Simulation summary

LDA gives CdSr₂O₃ in Immm, no. 71 a mean electron effective mass of 0.30 m_e.

PET-MAD-S 1.6+D3(BJ) (machine-learned potential) gives CdRb₂F₂Cl₂ in I4/mmm, no. 139 (at 1.5 GPa) a volume of 22 Å³/atom.

PBEsol predicts that GaAlCu₂Cl₈ in C2, no. 5 has a static dielectric constant of 5.

PET-MAD-S 1.6+D3(BJ) (machine-learned potential) predicts that Li₂RbF₃ in I4/mmm, no. 139 has a volume of 12 Å³/atom.